First-principles data

Sr2Na2AsPO8 [Amm2] by GGA-PBEsol → calculated band-gap energy 3.65 eV
C6N4 [P21/c, monoclinic], under an applied pressure of 1.5 GPa by PBEsol+D3(BJ) → calculated minimum direct energy gap 1.969 eV